First-principles data

InGaZnO4 (amorphous, quench rate = 270 K/ps), O atom (of a hydroxyl; neighbours Zn at 2.07 Å (which has 4 O), In at 2.17 Å (6 O), In at 2.29 Å (6 O); H at 0.991 Å; 0.99 Å from the defect) at interstitial H (charge -1; as a hydroxyl; nearest metals In at 2.5 Å, In at 2.5 Å, In at 2.8 Å, Zn at 2.8 Å and In at 3.0 Å) by LAK ΔSCF on r2SCAN geometries (remark: a learned potential made the glass; metals trap two of the electrons, and in HSE06 such forms are almost never as stable as charge +1; without the cell's charged background, about 0.2 eV higher per unit of positive charge) => core-electron binding energy shift ΔCEBE of O 1s from the O mean in the defect-free film 1.35 eV